Simulation summary

Compound & Space group & System & Method & Remark & Result & measured \\
\hline
AgGaP2Se5S & P1 & - & HSE06+D3 & - & lowest Γ-point phonon frequency excluding acoustic modes (imaginary reported as negative) 27.68 1/cm & - \\
CsAlSe2 & Ama2, orthorhombic & - & r2SCAN+D3(BJ)-ATM & - & lowest Γ-point phonon frequency excluding acoustic modes (imaginary reported as negative) 24.43 1/cm; mean electronic dielectric constant ε∞ 3.405; directionally averaged long-wavelength refractive index 1.845 & - \\
V2Pd5Pt & I4/mmm & - & HSE06 & not the ground state & lowest Γ-point phonon frequency excluding acoustic modes (imaginary reported as negative) 52.26 1/cm & - \\
InAlP2 & I-42d & +1.5% biaxial strain in the (001) plane & rVV10 & - & lowest Γ-point phonon frequency excluding acoustic modes (imaginary reported as negative) 81.97 1/cm & - \\
Au2TeS3 & Cc, monoclinic & - & PET-OMAD-S (machine-learned potential) & - & lowest Γ-point phonon frequency excluding acoustic modes (imaginary reported as negative) 19.38 1/cm & - \\
AlBAsSb & Pmm2 & - & PET-OMat-S (machine-learned potential) & - & lowest Γ-point phonon frequency excluding acoustic modes (imaginary reported as negative) 96.19 1/cm & - \\
TaCo2B2 & I4/mmm, tetragonal & (110) plane strained biaxially by -2.25% & HSE03 & - & lowest Γ-point phonon frequency excluding acoustic modes (imaginary reported as negative) 160.8 1/cm & - \\
In2PtAg & P4/mmm, tetragonal & - & PET-MAD-S 1.6 (machine-learned potential) & doubtful: it relaxed to a cell whose proportions differ from the given one's by over 8% & lowest Γ-point phonon frequency excluding acoustic modes (imaginary reported as negative) 69.09 1/cm & - \\
W2NiAl3 & R-3m & -4.5% uniaxial strain along [0001] & r2SCAN & - & lowest Γ-point phonon frequency excluding acoustic modes (imaginary reported as negative) 123.6 1/cm & - \\
CsRbH4N2 & Pm & - & PET-OMAD-S (machine-learned potential) & - & lowest Γ-point phonon frequency excluding acoustic modes (imaginary reported as negative) 52.65 1/cm & - \\
Cs3RbTe2 & P-4m2, tetragonal & - & vdW-DF3-opt1 & - & lowest Γ-point phonon frequency excluding acoustic modes (imaginary reported as negative) 36.62 1/cm & - \\
c-zirconium oxide & - & - & PBEsol & - & lowest Γ-point phonon frequency excluding acoustic modes (imaginary reported as negative) 247.4 1/cm; mean electronic dielectric constant ε∞ 5.848; directionally averaged long-wavelength refractive index 2.418; ne − no 0.000 & electronic permittivity = 4.8 (cubic), refractive index = 2.15 (cubic, gemstone cubic zirconia); ZrO2 (phase not stated): size of the birefringence = 0.07 \\
Pb3SnS4 & R-3m, rhombohedral & - & r2SCAN & - & lowest Γ-point phonon frequency excluding acoustic modes (imaginary reported as negative) -39.63 1/cm & - \\
MnZn2CoSe4 & P-42m, tetragonal & ε_[001] = -0.75%, uniaxial & MACE-MPA-0 (machine-learned potential) & doubtful: it relaxed to a cell whose proportions differ from the given one's by over 8% & lowest Γ-point phonon frequency excluding acoustic modes (imaginary reported as negative) 56.21 1/cm & - \\
Pd4Se & P-421c & +1.2% uniaxial strain along [001] & PBEsol & - & lowest Γ-point phonon frequency excluding acoustic modes (imaginary reported as negative) 68.42 1/cm & - \\
Zn3PdAg & C2/c & - & r2SCAN & - & lowest Γ-point phonon frequency excluding acoustic modes (imaginary reported as negative) 44.77 1/cm & - \\